We ran HISS on a Si dangling bond (backed by two Si and one Ge, a centre of the Pb family) with B in place of the Si near the interface of SiO2 on Si0.5Ge0.5(001) strained to Si (0.9 Å into the Si0.5Ge0.5 from interface 1) (remark: one site in one model; shallow levels aren't counted) and found that its most stable defect charge state with the Fermi energy at the valence-band maximum of Si₀.₅Ge₀.₅ is 0.00 e and its most stable defect charge when the Fermi energy is at the bottom of the Si₀.₅Ge₀.₅ conduction band is -1 e.
We ran HSE on a Si vacancy near the interface of coherently strained Si₀.₅Ge₀.₅ on a Si(001) substrate (3.4 Å into the Si from interface 1, at a site bonded to 4 Si) (remark: one site in one model; shallow levels aren't counted; the defect moves or rebonds away from this site) and found that its most stable defect charge state with the Fermi energy at the valence-band maximum of Si₀.₅Ge₀.₅ is 0.00 e and its most stable defect charge when the Fermi energy is at the bottom of the Si₀.₅Ge₀.₅ conduction band is -2 e.